Simulation summary

[PBEsol] TaRhCoPt (Pmmm), uniaxial strain ε = +1% along [001]: longest center-to-vertex distance in the Ta coordination polyhedron = 2.727 Å, mean transverse normal strain = -0.319 %
[PET-OMat-S (machine-learned potential)] YSc2Al2N5 (C2/m), +1% biaxial strain parallel to (001), zero out-of-plane strain: energy difference ΔE with respect to the unstrained lattice = 3.159 meV atom⁻¹, direction-averaged in-plane stress σip (positive for tension) = 4.501 GPa
[PET-OMAD-S+D3(BJ) (machine-learned potential)] Cd2Al2Se3Te2 (P-3m1): elastic tensor component C44 = 14.67 GPa, isotropic Poisson ratio (VRH) = 0.315
[r2SCAN] Sr2TiPtO6 (Fm-3m): a-axis lattice constant = 7.875 Å, theoretical density = 6.994 g cm⁻³, average nearest-neighbor distance ⟨dNN⟩ = 2.116 Å
[DD-r2SCANH] tellurium dioxide (C2/c): computed VBM–CBM gap = 4.7 eV; vs experimental value: TeO2 (amorphous): optical gap = 3.79 eV (UV optical absorption)
[RPA@r2SCAN] ZrTiS2 (Pmma): enthalpy of formation = -1.7 eV atom⁻¹
[r2SCAN] Zr2Te (Cmcm), ε_biax = +1.5% in the (010) plane: electronic DOS in a window of about ±0.2 eV centered on the Fermi energy = 0.605 states/eV per atom, energy difference ΔE with respect to the unstrained lattice = 5.596 meV atom⁻¹, direction-averaged in-plane stress σip (positive for tension) = 2.618 GPa
[MACE-MPA-0 (machine-learned potential)] Gd2HfN2S2 (I4/mmm) (remark: without LO-TO splitting): highest-frequency Γ mode without LO–TO splitting = 675 cm-1
[PET-MAD-S 1.6+D3(BJ) (machine-learned potential)] Fr3HF2 (P-3m1): elastic tensor component C44 = 11.65 GPa, isotropic Poisson ratio (VRH) = 0.296, polycrystalline longitudinal sound velocity = 2.347 km s⁻¹, aggregate shear-wave velocity VS = 1.264 km s⁻¹, Debye temperature ΘD from the average sound velocity = 135.2 K
[HISS] Fe7Ni3 (C2/m), uniaxial strain ε = +1% along [001]: computed VBM–CBM gap = 0.0 eV
[r2SCAN] Na2HfTaO6 (P4/mmm): enthalpy of formation = -2.8 eV atom⁻¹
[r2SCAN] CoNi5O8 (F-43m): enthalpy of formation = -1.1 eV atom⁻¹